WN₂ (tungsten nitride) [R3̄m]; optB86b-vdW; N(E) within ~0.2 eV of EF 0.369 states/eV per atom; average vF 5.070 10⁵ m/s
CuAuInSn2 [P3m1]; DFT-HSE06; N(E) within ~0.2 eV of EF 0.382 states/eV per atom